First-principles data

hexagonal Ti2Si (space group P63/mmc, hexagonal), (10-10) facet, 7.6-Å-thick slab | r²SCAN | surface formation energy 2.45 J/m²